formula, symmetry, case, theory, result
trigonal MoTaN2, "P3m1, trigonal", -, PET-OMat-S (machine-learned potential), frequency of the lowest Γ-point optical mode (negative values denote imaginary frequencies) 80.24 cm⁻¹
monoclinic MoW2S6, "Cm, monoclinic", biaxially strained by +1.2% in the (001) plane, PBE+D3(BJ), atomic volume 17.7 Å³/atom